Computed values

With HSE06, we obtain for an interstitial O defect in the near-interface region of an amorphous Al2O3/bixbyite In2O3(001) stack (1.9 Å into the amorphous Al2O3 from interface 2, bonded to 2 Al + 1 In at charge +2, bonded to 4 Al at charge -2) (remark: one site in one model; shallow levels aren't counted; the defect moves or rebonds away from this site; its depth differs with its charge; a lower state of another sort isn't counted) a stable defect charge at E_F = 0, with E_F measured from the VBM of bixbyite In2O3 of 2 e and an equilibrium charge state (E_F at the CBM of bixbyite-type In2O3) of -2 e.

With scalar-relativistic r2SCAN, we obtain for the Ti–Cr pair (neutral atoms, isolated) (lowest electronic state found, positive if the Cr end is positive) a dipole moment with the atoms 0.2 Å apart of 0.82 D, a dipole moment with the atoms 0.25 Å apart of -1.26 D, a dipole moment with the atoms 0.3 Å apart of -1.38 D, a dipole moment with the atoms 0.35 Å apart of -1.46 D, a dipole moment with the atoms 0.4 Å apart of -1.52 D and a dipole moment with the atoms 0.45 Å apart of -1.59 D.

With r2SCAN, we obtain for an O atom (bonded to 4 Zn; 3.61 Å from the defect) at interstitial H (charge +1; as a hydroxyl; nearest metals Zn at 2.5 Å, Zn at 2.5 Å, Zn at 2.5 Å, Zn at 2.6 Å and Zn at 2.7 Å) in amorphous oxide of In and Zn in the atomic ratio 1:3 (remark: not checked against measurements; a learned potential made the glass; without the cell's charged background, about 0.2 eV higher per unit of positive charge; with the core hole its sign may differ) an initial-state chemical shift of the O 1s binding energy from its mean in the defect-free film of -0.21 eV and an initial-state O 1s core-level shift (CLS) from the same atom's binding energy in the pristine structure of -0.05 eV.

With optB88-vdW//r2SCAN+rVV10, we obtain for HfCl4 adsorbed on a full inhibitor layer of (dimethylamino)trimethylsilane (bound by SiMe3(NMe2) → SiC5H14N* + ½ H2; 1.8 per nm²), less one molecule per cell, on bare Pt(111) (1.67 nm² cell) (remark: not checked against measurements) an adsorption energy for molecular (undissociated) adsorption, negative if favorable of -2.21 eV.

Calculations on the band of the bend of OH bonded to two Hf (the lower in wavenumber of 2 such; 2 modes per cell) at the reacting site before the step O-H* + HfCl4 → O-HfCl3* + HCl on hydroxylated m-HfO2(-111) surface (OH coverage: 2.3 nm⁻² terminal, 2.3 nm⁻² bridging) (1.3 nm² cell) with rev-vdW-DF2 (remark: such values missed their lab check in r2SCAN+rVV10) yield an intensity-weighted mean harmonic frequency of 939 cm⁻¹.

Calculations on TiO2 in the anatase structure with Ti-site substitution of 4 Ge per 8 f.u. (one quasi-random cell, stress-free) with LDA (remark: the same calculation in r2SCAN+rVV10 missed its lab check; these methods wrongly put other TiO2 phases below rutile) yield a total energy with respect to the rutile phase of 85.2 meV per formula unit.

With rev-vdW-DF2, we obtain for the IrH(CO)* fragmentation step giving IrH* + CO* on an Ir(111) slab (remark: this method missed its lab check) a barrier height from the adsorbed reactant to the transition state of 0.41 eV.

Calculations on the gas-phase dissociative electron attachment e⁻ + Hf(NMe2)(OMe) → Hf(NMe2) + OCH3⁻ with B2GP-PLYP-D3(BJ)//ωB97X-D3(BJ) (remark: not checked against measurements) yield a thermodynamic energy threshold E_thr at 0 K of 3.76 eV.

With RPBE//r2SCAN+rVV10, we obtain for the etch step *CuF + *F → CuF2(g) (the Cu is an adatom, and takes F from the terrace) on Cu(100) with 1.0×10¹⁴ cm⁻² F adsorbed on the terrace (1.01 nm² cell) (remark: not checked against measurements) a ΔE_rxn before desorption of the products of -0.26 eV.

With r2SCAN+rVV10//rev-vdW-DF2, we obtain for the reaction AlF* → Al* + F* on Rh(111) (remark: the same calculation in rev-vdW-DF2 missed its lab check; the slab's lower magnetic state isn't used) a barrier height from the adsorbed reactant to the transition state of 2.29 eV and an E_TS relative to the gas-phase reactant of -1.41 eV.

With CCSD(T)//ωB97X-D3(BJ), we obtain for the reaction SeOF3(g) + e⁻ → SeF3⁺(g) + O(g) + 2e⁻ (remark: not checked against measurements) a thermodynamic energy threshold E_thr at 0 K of 11.35 eV.

With HSE06 (relaxed in HSE06), we obtain for N on O's site in amorphous In-Zn oxide (In:Zn = 1:2) (remark: a learned potential made the glass; not checked against measurements, and a related check on crystals missed) a standard deviation across sites of the reaction energy ΔE for V_O (q = 0) + ½N2 → filled vacancy (q = -1) at E_F = E_CBM of 0.35 eV and a standard deviation across sites of the reaction energy ΔE for V_O (q = +2) + ½N2 → filled vacancy (q = -1) at E_F = E_CBM of 1.05 eV.

Calculations on the reaction Mo(CO)6 → MoC6O6(NH2)* (in which the surface's Si-N bond parts, with what it took from the surface in brackets) at a full inhibitor layer of benzenethiol (bound by PhSH + NH2* → C6H5S* + NH3; 3.4 per nm²), less one molecule per cell, on amorphous Si3N4 with 4.3 NH2 and 4.3 NH per 100 Å² of surface (1.16 nm² cell, gas at 10 Pa) with transition-state theory on optB88-vdW//r2SCAN+rVV10 (remark: not checked against measurements; its edge-sharing tetrahedra may be unusually reactive; one patch of a glass that a learned potential made; the product can fall back, so it assumes a further step that takes 1 s; the slab has a lower form; with estimated vibrations) yield a base-10 logarithm of the per-site net rate in s⁻¹ at 150 °C, assuming no competing reactions of -12.6, a base-10 logarithm of the per-site net rate in s⁻¹ at 250 °C, assuming no competing reactions of -10.3 and a base-10 logarithm of the per-site net rate in s⁻¹ at 350 °C, assuming no competing reactions of -9.9.

Calculations on an N dangling bond (backed by two Si) with S in place of the N (charge 0; 4.8 Å into the amorphous Si4O5N2 from the interface; nearest its centre are S at 0.0 Å, Si at 2.1 Å and Si at 2.1 Å) in a stack of Si4O5N2-covered Si(001) with PBEsol on HSE06 geometries (remark: atoms' shifts narrowly missed their lab check; one small model of the interface) yield a defect-induced initial-state O 1s binding-energy shift for one atom 3.8 Å from the defect center (lower-valued of 2 site types at that distance) of -0.05 eV, an initial-state O 1s BE shift due to the defect for the atom with the higher of 2 distinct values 3.8 Å from its center of 0.03 eV, an initial-state Si 2p BE with the defect minus that without it, for one atom 3.8 Å from the defect center of 0.06 eV and an initial-state O 1s BE with the defect minus that without it, for one atom 3.9 Å from the defect center of -0.05 eV.

Calculations on interstitial Mn in 2H-WS2 in P63/mmc with DD-RSH-CAM (remark: a lower state may be missing; this method missed its lab check on levels) yield a 0–0 transition energy for hole capture starting from charge state +1 of 1.04 eV, a relaxation energy for hole capture in charge state +1 of 0.01 eV, a PL peak position for radiative hole capture by the +1 charge state of 1.02 eV and an emission linewidth at 300 K for hole capture by the +1 charge state of 0.06 eV.

With HSE06 ΔSCF on r2SCAN+rVV10 geometries, we obtain for a C atom (in C7H6O; bonded to H and 2 C; one of 5 alike) of reacted benzaldehyde (inserted into a surface Si-Si bond) on (2×1)-reconstructed Si(100) surface with one Si–OH and one Si–H per dimer, all Si–OH on the same side of the row (coverage 0.85 per nm²) (remark: its lab check passed, but had no case like this; other products may be lower) an E_B(C 1s) (adsorbate-free surface E_vac = 0, calibrated to one experimental line) of 289.05 eV.

With ωB97M-V//PBE0-D3(BJ), we obtain for the gas-phase reaction Ta(OMe)5 + H2S → Ta(OMe)4(SH) + MeOH (remark: not checked against measurements) a molar enthalpy of reaction, Δ_rH_m, at 298 K of 22.4 kJ/mol, a reaction Gibbs energy, Δ_rG, at T = 298 K and p = 1 bar of 18 kJ/mol, a reaction Gibbs energy, Δ_rG, at T = 500 K and p = 1 bar of 14 kJ/mol and a reaction Gibbs energy, Δ_rG, at T = 700 K and p = 1 bar of 11 kJ/mol.

With ωB97M-V//ωB97X-D3(BJ), we obtain for electron-impact dissociative attachment of AlHFCl gas forming AlFCl and H⁻ (remark: not checked against measurements) a thermodynamic energy threshold E_thr at 0 K of 2.90 eV.

Calculations on Mo(110), with half a layer of O in threefold hollows (2×1) with rev-vdW-DF2 yield a work function φ of 5.37 eV.

With PBE0-D3(BJ)//ωB97X-D3(BJ), we obtain for the pre-reaction complex of the gas-phase insertion IrCl3 + SiH2 → Ir(SiH2Cl)Cl2 (triplet) (remark: not checked against measurements; strong spin-orbit coupling is left out) a ΔH_298 with respect to the isolated reactants of -297.7 kJ/mol.

Calculations on the first intermediate in the aqueous cleavage of the Si-N bond of Si(OSiH3)3-NHSiH3 (a cluster model of silicon oxynitride) by OH⁻ (3 further explicit waters, etchant at 1 mol/L, associative path; at this point: adduct) with ωB97M-V/SMD//B3LYP-D4 yield a Wiberg bond order between the central Si and the leaving N of 0.71, an IAO charge on the central Si atom of 1.80 e and a leaving N atom charge (IAO) of -1.16 e.

Calculations on vacant O site near the junction of Si2N2O with the (001) surface of Si (1.8 Å into the amorphous Si2N2O from interface 2, at a site bonded to 2 Si) with r2SCAN (remark: one site in one model; shallow levels aren't counted; a lower state of another sort isn't counted) yield a stable charge state q for E_F = E_V (Si) of 1 e and a thermodynamically stable charge state for E_F at the Si CBM of 0.00 e.

Calculations on interstitial H in TiSi2 in Fddd (most stable site, H next to 2 Si and 2 Ti) with r2SCAN yield a H Bader charge of -0.68 e and a volume of the H atom's Bader basin of 4.4 Å^3.

With optB88-vdW//r2SCAN+rVV10, we obtain for an inhibitor layer of hexanethiol (bound by HexSH → C6H13S* + ½ H2) on clean W(110) (1.48 nm² cell) (remark: r2SCAN+rVV10 missed its lab check on layers' densities and losses) an areal density at saturation (limit: no sites left, or further molecules bound more than 2.0 eV less strongly than the first) of 6.1 molecules per nm².